First-principles data

Crystal	Symmetry	Method	Mass per unit volume [g/cc]	Mean distance to the closest neighbouring atom [Å]	Unit cell dimension a [Å]	c [Å]	Average distance between S and its 4 nearest neighbours [Å]
In2GaAlS6	R3, rhombohedral	GGA-PBE	4.220	2.464	6.384	17.35	2.565